Calculated properties

When Cu incorporated on the Ti sublattice (CuTi) in anatase TiO2 (I4_1/amd) (charge -2, spin 1/2, about C2v symmetry, nucleus: Ti with 6 O at 1.83 to 2.02 Å, 2.99 Å from the atom with the most spin, mean of 4 alike) is calculated with r2SCAN on HSE06 geometries (remark: not checked against measurements), the quadrupole coupling constant eQV_zz/h for titanium-47 is -12.9 MHz.